DFT results

Within GGA-PBEsol, diffusion of the pair of substitutional Ni and a vacancy on Cu sites along the (211) twin boundary in θ-CuAl2 (remark: not checked against measurements) is found to have an E_segr vs the same defect in bulk CuAl2 (<0 = bound) of -0.48 eV.

diffusion of the Al vacancy along the coincidence interface of Al-terminated θ-CuAl2(001) with N-terminated WC-type TaN(0001) (matched at 3:15 surface cells, rotated by 15°, TaN strained by 0.1% and -3.7%) was studied in GGA-PBEsol (remark: the same calculation in r2SCAN missed its lab check; an idealized interface), where its E_segr vs the same defect in bulk CuAl2 (<0 = bound) equals -0.92 eV.